First-principles data

HSE06+BSE gives Al5H9 (I4mm) a binding energy of the lowest direct exciton of 1.273 eV and an energy of the lowest bright exciton of 1.921 eV.
DFT-PBEsol predicts that Fe3Pd4 (C2/m) has a longitudinal speed of sound in a polycrystal of 5.016 km/s, a transverse speed of sound in a polycrystal of 2.254 km/s and an elastic Debye temperature of 318.3 K.